DFT results

Crystal, Space group, Case, Functional, Remark, Result
HfMnSb2, P-3m1, -, r²SCAN+SOC, -, orbital magnetic moment of hafnium with spins along c -0.033 μ_B; orbital magnetic moment of manganese with spins along c 0.019 μ_B; orbital magnetic moment of antimony with spins along c 0.009 μ_B; Hf orbital moment for magnetization along the a axis -0.022 μ_B; Mn orbital moment for magnetization along the a axis 0.046 μ_B; Sb orbital moment for magnetization along the a axis 0.012 μ_B
rhombohedral LaAlO3, R-3c, F on O's site next to N on O's site, r2SCAN meta-GGA, -, (5+/4+) CTL above the VBM -0.10 eV; (+/0) CTL above the VBM 1.18 eV
Mn₂Pd₅Ga, Pbam, -, r²SCAN+SOC, -, anisotropy constant K 0.14 MJ/m³; E_MAE 0.052 meV per magnetic atom; magnetocrystalline anisotropy field μ₀H_A 0.39 T; magnetic hardness parameter κ 0.46; theoretical maximum energy product 165 kJ/m³
Ca8LaPt6, R-3, -, r2SCAN meta-GGA, -, electric field gradient Vzz at Pt 14.0 ×10²¹ V/m²; EFG asymmetry parameter η at the Pt site 0.38
MnCrCl₆, C2, -, r²SCAN+SOC, -, anisotropy constant K 0.0098 MJ/m³; E_MAE 0.0056 meV per magnetic atom
CuBS₂, P2₁, -, r2SCAN meta-GGA, -, m* (hole polaron) 1.8 mₑ
NaFe₂Br₈, P1̄, -, r²SCAN+U+rVV10, -, magnetic moment per atom 0.00 μB per atom
YNi₅P₂, Immm, -, r2SCAN meta-GGA, -, AU 0.49
ZnAuF5, P-1, -, r2SCAN meta-GGA, -, unsigned quadrupole coupling constant (QCC) of Au 289 MHz; position of the highest-frequency peak in the gold NQR spectrum 145 MHz
CrCo, Pm3̄m, -, r2SCAN meta-GGA, -, unscreened plasma frequency 5.53 eV; root-mean-square Fermi velocity 4.72 ×10⁵ m/s; ρ·λ 8.02 ×10⁻¹⁶ Ω m²; transport spin polarization 77 %
CaRuIrP₂, I4̄m2, -, r2SCAN meta-GGA, -, unsigned quadrupole coupling constant (QCC) of Ru 27.1 MHz; position of the highest-frequency peak in the ruthenium NQR spectrum 8.12 MHz; electric field gradient Vzz at Ir 0.69 ×10²¹ V/m²; EFG asymmetry parameter η at the Ir site 0.00; unsigned quadrupole coupling constant (QCC) of Ir 13.7 MHz; position of the highest-frequency peak in the iridium NQR spectrum 6.84 MHz
Zr₂AtCl₅, Amm2, -, r²SCAN+rVV10 shifted to the HSE06 gap, -, refractive index at a wavelength of 589 nm 1.57
marcasite-type CuSe₂(010)/trigonal GeO₂(101̄0) junction, -, -, r²SCAN+rVV10, -, shortest interatomic distance across the interface 1.94 Å; interface dipole (ID) -0.78 eV
double perovskite Ba₂CaTeO₆, -, "Ca_{Ba} center, in the growth limit that most favours this defect", r²SCAN with HSE06 band edges, -, defect formation energy at mid-gap 0.96 eV
BaAuZn, P63/mmc, -, r2SCAN meta-GGA, -, electric field gradient Vzz at Au 26.2 ×10²¹ V/m²; EFG asymmetry parameter η at the Au site 0.00
TiGeO₃, I4/m, -, r²SCAN+U+SOC, -, undoped Seebeck coefficient at 900 K in the density-of-states scattering model -588 μV/K
MgCrB₄, P6/mmm, -, r2SCAN meta-GGA, -, E_hull 16 meV per atom
rutile GeO2, P42/mnm, Ge vacancy, r²SCAN with HSE06 band edges, -, unpaired-spin count for q = +1 1; unpaired-spin count for q = 0 0.00; unpaired-spin count for q = -2 2; unpaired-spin count for q = -3 1; unpaired-spin count for q = -4 0.00
Cd₂SeTe(001)–Ti₃Au interface, -, -, r²SCAN with HSE06 band edges, this method failed its lab check, n-type SBH -0.09 eV
Bi₂Sn₃Se₆, R3̄m, -, HSE06+SOC, -, "Sc (undoped, 300 K) 194 μV/K; Sc (undoped, 600 K) 225 μV/K; Sc (undoped, 900 K) 223 μV/K"
Ti₃Pt₃Al₂, P6₃/mcm, -, r2SCAN meta-GGA, -, electric field gradient Vzz at Pt -7.31 ×10²¹ V/m²; EFG asymmetry parameter η at the Pt site 0.04
orthorhombic BiF₃(101)/rhombohedral InSe(0001) heterostructure, -, -, r²SCAN+rVV10 with HSE06 band edges, this method missed its lab check, conduction-band offset (film minus the substrate) 0.82 eV
ScIrAs, P6̄2m, -, r2SCAN meta-GGA, -, unsigned quadrupole coupling constant (QCC) of Ir 128 MHz; position of the highest-frequency peak in the iridium NQR spectrum 66.0 MHz
Mg₂HfO₄, C2/m, Mn_{Hf} center, r²SCAN with HSE06 band edges, further charges may be stable, (0/−) CTL above the VBM 2.76 eV; (0/−) CTL below the CBM 2.72 eV; (−/2−) CTL above the VBM 4.11 eV; (−/2−) CTL below the CBM 1.38 eV